First-principles data

1. Zn5Se3STe (Cm), -1% biaxial strain in the (001) plane: vdW-DF3-opt1 computed band gap 0.81 eV
2. ordered ZnS0.8Te0.2 (Imm2, orthorhombic): DD-r²SCANH computed band gap 2.57 eV
3. Au2Ge2YZr (P3m1, trigonal): DFT-HSE06 computed band gap 0.00 eV
4. LiSnAs (P63mc): r²SCAN+D3(BJ) computed band gap 0.00 eV
5. Cd2NiO6Zn3 (R3, rhombohedral): DFT-r2SCAN computed band gap 0.00 eV
6. BaMgSeTe (Pm, monoclinic): r²SCAN+D4 computed band gap 2.03 eV
7. In2SSe2 (Imm2, orthorhombic): DD-PBE0 computed band gap 1.82 eV
8. ordered In0.25Ga0.75As (Amm2, orthorhombic): BLYP computed band gap 0.00 eV; vs experimental value: In0.25Ga0.75As (alloy, F-43m): band gap 1.18 eV (film, strained on GaAs, optical measurement)
9. CdHgSe4Zn2 (P-42m, tetragonal): DFT-HSE06 computed band gap 1.30 eV
10. PS (C2/c, monoclinic), at 4 GPa: DD-RSH-CAM computed band gap 2.51 eV
11. Ba2Sb (Fm-3m, cubic): TM computed band gap 0.00 eV
12. Ga2O3 (R3m, rhombohedral): DFT (LDA) computed band gap 2.01 eV; vs experimental value: Ga2O3 (β, C2/m): band gap 4.6 eV
13. OSc3W (Pm-3m, cubic): DFT-r2SCAN computed band gap 0.00 eV
14. BeCN2 (I-42d, tetragonal), at 12 GPa: DFT-r2SCAN computed band gap 4.62 eV
15. BaAgI5Br (P1): DFT-HSE06 computed band gap 0.00 eV
16. AsGa3N2 (P3m1, trigonal), +2% biaxial strain in the (10-10) plane: PBEsol+D3(BJ) computed band gap 0.00 eV